Calculated properties

According to r²SCAN+rVV10 with HSE06 band edges, NiAl(110) on BaO(001) (rock salt structure) has an n-type Schottky barrier height of 0.38 eV. According to r²SCAN with HSE06 band edges, YPt2 in contact with Ge (111) (remark: this method failed its lab check) has an n-type Schottky barrier height of 0.53 eV and a p-type Schottky barrier height of 0.13 eV. At the HSE level, Bi_Si at the CoSi2/Si(001) interface with 0.5 ML Co (sheet concentration of 1.69×10¹⁴ atoms/cm²) (remark: an idealized interface; the same calculation in r2SCAN failed its lab check) shows an electron Schottky barrier height of 0.79 eV and a ΦBp of 0.37 eV. According to r²SCAN with HSE06 band edges, Sb in contact with 3C-SiC (110) (remark: this method failed its lab check) has an n-type Schottky barrier height of 0.73 eV and a p-type Schottky barrier height of 1.49 eV. According to r²SCAN+rVV10 with HSE06 band edges, a Co2MnAl (110) [Fm-3m]/BP (110) [F-43m] Schottky contact (remark: this method failed a lab check: a barrier's change between two metals on one substrate) has an n-type Schottky barrier height of 1.28 eV and a p-type Schottky barrier height of 0.67 eV. According to r²SCAN with hybrid band edges, the amorphous Al2Hf2O7/AlGaAs2 interface (remark: a learned potential made the glass; this method failed its lab check) has a conduction-edge offset (barrier for electrons) of 1.579 eV and a valence-edge offset (barrier for holes) of 3.327 eV. At the r²SCAN+rVV10 with HSE06 band edges level, Cd (0001) in contact with LiYF4 (101) (scheelite type) shows an n-type Schottky barrier height of 3.71 eV. According to r²SCAN+rVV10 with HSE06 band edges, a ZrN (100) [Fm-3m]/YCuS2 (100) [Pnma] Schottky contact (remark: this method failed a lab check: a barrier's change between two metals on one substrate) has an n-type Schottky barrier height of 0.24 eV and a p-type Schottky barrier height of 2.42 eV. At the r²SCAN level, C49-TiSi2(131)/Si(111) interface with interstitial Cl (sheet concentration of 1.3×10¹⁴ atoms/cm²) (remark: another sort of site lies lower; a lone dopant may differ; an idealized interface; this method failed its lab check) shows an electron Schottky barrier height of 0.31 eV and a ΦBp of 0.47 eV. At the r²SCAN+rVV10 with HSE06 band edges level, a Ta2N (10-10) [P-31m]/AlGaN2 (100) [Pmc21] [wurtzite (11-20)] Schottky contact (remark: this method failed a lab check: a barrier's change between two metals on one substrate) shows an n-type Schottky barrier height of 2.06 eV and a p-type Schottky barrier height of 2.33 eV. According to r²SCAN with HSE06 band edges, ZrN in contact with 6H-SiC (000-1) (remark: this method failed its lab check) has an n-type Schottky barrier height of 0.53 eV and a p-type Schottky barrier height of 2.38 eV. According to r²SCAN+rVV10 with HSE06 band edges, monolayer MoTe2/Fe (110) (remark: this method failed a lab check: a barrier's change between two contacts, against spectra) has an n-type Schottky barrier height of 0.696 eV and a p-type Schottky barrier height of 0.68 eV. According to r²SCAN+rVV10 with HSE06 band edges, a CoSn2 (110) [I4/mcm]/MoO3 (100) [Pnma] Schottky contact (remark: this method failed a lab check: a barrier's change between two metals on one substrate) has an n-type Schottky barrier height of 0.26 eV and a p-type Schottky barrier height of 2.94 eV. According to r²SCAN+rVV10 with HSE06 band edges, a TaB2 (10-11) [P6/mmm]/TiS3 (001) [P21/m] Schottky contact (remark: this method failed a lab check: a barrier's change between two metals on one substrate) has an n-type Schottky barrier height of 0.07 eV and a p-type Schottky barrier height of 1.02 eV. According to r²SCAN, (101)-oriented TiSi contact on (001)-oriented silicon, with aluminum substituted for silicon at the interface (sheet concentration of 1.69×10¹⁴ atoms/cm²) (remark: an idealized interface; this method failed its lab check) has an electron Schottky barrier height of 0.52 eV and a ΦBp of 0.26 eV. According to r²SCAN with HSE06 band edges, HfN in contact with InP (110) (remark: this method failed a lab check: a barrier's change between two contacts on one III–V crystal; this method failed a lab check: a barrier's change between two nitrides or other such compounds on Si or Ge) has an n-type Schottky barrier height of 0.32 eV and a p-type Schottky barrier height of 1.02 eV.